[PET-OMAD-S (machine-learned potential)] AuBiCaSe3 [P21/m, monoclinic]: G_H = 18.96 GPa, Hill-averaged Young's modulus = 49.95 GPa, Poisson's ratio (Voigt–Reuss–Hill average) = 0.317, polycrystalline longitudinal sound velocity = 3.035 km s⁻¹, polycrystalline shear wave velocity = 1.571 km s⁻¹, θ_D^el = 180.0 K
[DFT (PBEsol)] PbCdSn2Se4 [C2/m]: G_H = 23.64 GPa, Hill-averaged Young's modulus = 62.27 GPa, Poisson's ratio (Voigt–Reuss–Hill average) = 0.317, polycrystalline longitudinal sound velocity = 3.557 km s⁻¹, polycrystalline shear wave velocity = 1.840 km s⁻¹, θ_D^el = 207.1 K
[PET-MAD-S 1.6 (machine-learned potential)] CdPb5S6 [P-3m1, trigonal]: G_H = 23.06 GPa, Hill-averaged Young's modulus = 61.23 GPa, elastic constant C11 = 83.18 GPa, elastic constant C12 = 45.98 GPa, elastic constant C13 = 47.09 GPa, elastic constant C33 = 85.95 GPa
[SevenNet-l3i5 (machine-learned potential)] Ag3AuLa4 [Pm, monoclinic]: G_H = 9.16 GPa, Hill-averaged Young's modulus = 25.95 GPa, highest Γ-point phonon frequency of the simulation cell = 107.7 cm⁻¹, E_mix (ref. LaAu and LaAg, both Pnma) = 3.260 meV per atom, Poisson's ratio (Voigt–Reuss–Hill average) = 0.416, polycrystalline longitudinal sound velocity = 2.879 km s⁻¹
[PET-OMAD-S (machine-learned potential)] AlIrRhZn [F-43m, cubic]: G_H = 100.3 GPa, Hill-averaged Young's modulus = 259.3 GPa, elastic constant C11 = 311.4 GPa, elastic constant C12 = 157.5 GPa, elastic constant C44 = 119.7 GPa, Poisson's ratio (Voigt–Reuss–Hill average) = 0.293
[PET-OMat-S (machine-learned potential)] Al3Fe4Mn [P4/mmm, tetragonal]: G_H = 96.49 GPa, Hill-averaged Young's modulus = 244.4 GPa, elastic constant C11 = 248.0 GPa, elastic constant C12 = 146.5 GPa, elastic constant C13 = 134.7 GPa, elastic constant C33 = 242.0 GPa
[MACE-MPA-0 (machine-learned potential)] Ag21Al2Sn [Immm]: G_H = 22.64 GPa, Hill-averaged Young's modulus = 61.92 GPa, highest Γ-point phonon frequency of the simulation cell = 167.8 cm⁻¹, E_mix (ref. Ag7Al and Ag7Sn, both Fm-3m) = -3.198 meV per atom, Poisson's ratio (Voigt–Reuss–Hill average) = 0.368, polycrystalline longitudinal sound velocity = 3.398 km s⁻¹
[DFT (PBEsol)] Pb3SSe4Sn2 [I4/mmm, tetragonal]: G_H = 28.12 GPa, Hill-averaged Young's modulus = 72.20 GPa, elastic constant C11 = 91.71 GPa, elastic constant C12 = 62.74 GPa, elastic constant C13 = 12.53 GPa, elastic constant C33 = 141.8 GPa
[SevenNet-0 (machine-learned potential)] AgAl4CuNi [Pm, monoclinic]: G_H = 18.39 GPa, Hill-averaged Young's modulus = 52.19 GPa, highest Γ-point phonon frequency of the simulation cell = 345.3 cm⁻¹, E_mix (ref. Ag2CuAl4 and Ni2CuAl4, both R3m) = 25.02 meV per atom, Poisson's ratio (Voigt–Reuss–Hill average) = 0.419, polycrystalline longitudinal sound velocity = 4.949 km s⁻¹
[DFT (PBEsol)] AlAu3CuGa3Zr4 [R3m, rhombohedral]: G_H = 54.83 GPa, Hill-averaged Young's modulus = 143.8 GPa, highest Γ-point phonon frequency of the simulation cell = 298.8 cm⁻¹, E_mix (ref. Zr4Au4AlGa3 and Zr4Cu4AlGa3, both P-43m) = 9.663 meV per atom, Poisson's ratio (Voigt–Reuss–Hill average) = 0.312, polycrystalline longitudinal sound velocity = 4.741 km s⁻¹
[SevenNet-0 (machine-learned potential)] Au6Rb2SiSn [R3m, rhombohedral] (remark: doubtful: the cell is unstable against strain in DFT): G_H = 8.37 GPa, Hill-averaged Young's modulus = 23.59 GPa, elastic constant C11 = 69.77 GPa, elastic constant C12 = 40.70 GPa, elastic constant C13 = 31.58 GPa, elastic constant C33 = 50.95 GPa
[MACE-MPA-0 (machine-learned potential)] Co2MgP2 [Fmmm, orthorhombic]: G_H = 51.67 GPa, Hill-averaged Young's modulus = 137.6 GPa, elastic constant C11 = 217.8 GPa, elastic constant C12 = 73.71 GPa, elastic constant C13 = 101.1 GPa, elastic constant C33 = 247.6 GPa
[PET-OMat-S (machine-learned potential)] La4Se5Sr [I4/mmm, tetragonal]: G_H = 26.28 GPa, Hill-averaged Young's modulus = 68.95 GPa, elastic constant C11 = 97.50 GPa, elastic constant C12 = 71.23 GPa, elastic constant C13 = 17.81 GPa, elastic constant C33 = 141.1 GPa
[MACE-MPA-0 (machine-learned potential)] GaOTi3 [Cmcm, orthorhombic]: G_H = 73.40 GPa, Hill-averaged Young's modulus = 191.7 GPa, Poisson's ratio (Voigt–Reuss–Hill average) = 0.306, polycrystalline longitudinal sound velocity = 6.837 km s⁻¹, polycrystalline shear wave velocity = 3.617 km s⁻¹, θ_D^el = 504.6 K
[PET-OMAD-S (machine-learned potential)] C2GeSi5Sn2 [Cm, monoclinic]: G_H = 31.57 GPa, Hill-averaged Young's modulus = 84.33 GPa, highest Γ-point phonon frequency of the simulation cell = 852.1 cm⁻¹, Poisson's ratio (Voigt–Reuss–Hill average) = 0.336, polycrystalline longitudinal sound velocity = 5.369 km s⁻¹, polycrystalline shear wave velocity = 2.670 km s⁻¹
[PET-OMat-S (machine-learned potential)] Mn7Nb6 [R-3m, rhombohedral]: G_H = 54.47 GPa, Hill-averaged Young's modulus = 148.4 GPa, elastic constant C11 = 250.7 GPa, elastic constant C12 = 150.8 GPa, elastic constant C13 = 138.2 GPa, elastic constant C33 = 258.3 GPa